cubic diamond (C), substitutional Be impurity complexed with a substitutional O impurity, charge +1, spin 1/2, about Cs symmetry, nucleus: C with 4 C at 1.50 to 1.55 Å, 1.5 Å from the atom with the most spin / HSE06 / ¹³C isotropic hyperfine parameter a_iso: -10.9 MHz / b(¹³C) (where A∥ = a + 2b): 2.14 MHz / atomic spin population (Voronoi partitioning): 0.005 electrons / s-orbital spin population in the atom's PAW sphere: -0.001 electrons / p contribution to the site's PAW-sphere spin magnetisation: 0.001 electrons
4H-CSi, Re substituting for Si, 4H polytype, charge 0, spin 1/2, on the hexagonal site of Si, about Cs symmetry, nucleus: C with 3 Si at 1.86 to 1.87 Å and 1 Re at 2.01 Å, 2.01 Å from the atom with the most spin / r2SCAN on HSE06 geometries (remark: a mean over unlike nuclei or directions; in a test radical the isotropic part was over 25% off the all-electron value) / ¹³C isotropic hyperfine parameter a_iso: -6.92 MHz / b(¹³C) (where A∥ = a + 2b): 2.90 MHz